Calculated properties

r2SCAN+rVV10 predicts that rubidium actinium thorium telluride (Rb3AcTh2Te6) [C2/m] has a field gradient Vzz (Ac) of 4.51 ×10²¹ V/m², a field gradient's asymmetry (Ac) of 0.10, a field gradient Vzz (Th) of -2.24 ×10²¹ V/m², a field gradient's asymmetry (Th) of 0.02, a quadrupole coupling size (Th) of 168 MHz and a highest NQR line (Th) of 50.5 MHz. r2SCAN+rVV10 predicts that C9H7AgBF4N7 [P21/m] has a gap slope with pressure of -52.3 meV/GPa, a calculated gap slope with log volume of 1.03 eV, a calculated least direct gap slope with log volume of 1.05 eV and a hydrostatic bulk modulus of 19.8 GPa. r²SCAN predicts that KAc(CN2)2 [I422] has an electrons per atom (filled shells, K 3p) of 5.9, a band centre from the valence band top (filled shells, K 3p) of -12.13 eV, an electrons per atom (filled shells, Ac 6d) of 1.1, a band centre from the valence band top (filled shells, Ac 6d) of -3.18 eV, an electrons per atom (filled shells, Ac 5f) of 0.4 and a band centre from the valence band top (filled shells, Ac 5f) of -2.75 eV. r2SCAN shifted to the HSE06 gap gives CsGeF5 [Imma] an onset of direct absorption at 1 per μm of 8.66 eV, a calculated onset above band gap of 0.76 eV, an onset of direct absorption at 10 per μm of 9.06 eV, a direct absorption at 589 nm of 0.00 per μm and an efficiency of an ideal solar cell 0.5 μm thick by direct absorption of 0.0 %. r2SCAN+rVV10 gives cesium actinium neptunium selenide (Cs2Ac2NpSe6) [C2/m] a distance to the next valence band of its spin of 0.03 eV. r2SCAN+rVV10 gives CsAg3Se2 [C2/m] an elastic constant (C11) of 64.8 GPa, an elastic constant (C12) of 23.0 GPa, an elastic constant (C13) of 26.2 GPa, an elastic constant (C22) of 63.6 GPa, an elastic constant (C23) of 25.4 GPa and an elastic constant (C33) of 48.9 GPa. r²SCAN gives LiSmW2O8 [P-1] an electron effective mass of 6.00 electron masses. r²SCAN predicts that La2ZnIn3 [Cm] has a plasma frequency of 2.35 eV, a rms Fermi velocity of 4.14 ×10⁵ m/s, a resistivity times mean free path of 39.9 ×10⁻¹⁶ Ω m², a lowest plasma frequency of 2.27 eV, a highest plasma frequency of 2.42 eV and a resistivity times mean free path along best axis of 35.2 ×10⁻¹⁶ Ω m². r2SCAN+U gives MgNiGe2O6 [C2/c] a nearest neighbours (Ge–O) of 1.71 Å, a nearest neighbours (Ni–O) of 2.02 Å and a nearest neighbours (Mg–O) of 2.05 Å. r²SCAN predicts that CaPd2GaGe [P4/nmm] has a unscreened plasma energy of free electrons of 5.61 eV, a least unscreened plasma energy over polarisations of 4.91 eV, a lowest plasmon of 13.09 eV, a plasmonic quality −ε1/ε2 at 633 nm of 1.2, a sunlight absorbed by an opaque piece of 28 % and a daylight through a 10 nm film of 44 %. r²SCAN gives the Sc-Pt-Sn compound Sc5Pt6Sn [Immm] a wavelength (dip in reflectance) of 390 nm and a reflectance (dip in reflectance) of 30 %. r²SCAN gives Ta3VMo4 [P4/mmm] a formation energy of -0.16 eV per atom. GW (G0W0 from r2SCAN) gives K2NiF4 [I4/mmm] a calculated least direct gap of 7.05 eV, a calculated band gap with spin-orbit coupling of 7.00 eV, a quasiparticle weight at valence top of 0.72 and a quasiparticle weight at conduction bottom of 0.88. r²SCAN gives the Pd-Ga-Al compound PdGaAl4 [I41/amd] a mean Bader basin volume (Pd) of 36.0 Å³, a mean Bader basin volume (Ga) of 30.9 Å³ and a mean Bader basin volume (Al) of 9.6 Å³. r²SCAN gives the Sr-Au-Zn compound SrAu4Zn [C2/m] a states at the Fermi level per eV per atom of its element (Sr 4d) of 0.39, a states at the Fermi level per eV per atom of its element (Au 5d) of 0.066 and a states at the Fermi level per eV per atom of its element (Zn 3d) of 0.006. r²SCAN gives the Sr-Zn compound Sr5Zn6 [Cmmm] a mean Bader charge (Sr) of 1.25 e and a mean Bader charge (Zn) of -1.05 e.